CrCoO₄ (#65) by r2SCAN+U -> bulk modulus 251 GPa
HgAgTlO₂ (#15), spin polarization neglected by r2SCAN+rVV10 -> bulk modulus 37 GPa
Na3WO3F3 (R3) by r2SCAN+rVV10 -> bulk modulus 56 GPa
A15 GaMo₃ by r2SCAN -> bulk modulus 244 GPa
RhYTe (#62) by r2SCAN -> bulk modulus 103 GPa
Co₄YB₄ (#137) by r2SCAN -> bulk modulus 237 GPa
α-V₂O₅ by r2SCAN+rVV10 -> bulk modulus 79 GPa; vs expt.: bulk modulus = 50 GPa
BC2N (R3m) by PBE -> bulk modulus 390 GPa; vs expt.: BC2N (cubic): bulk modulus = 282 GPa (298 K, extrapolated to zero pressure, X-ray diffraction compression)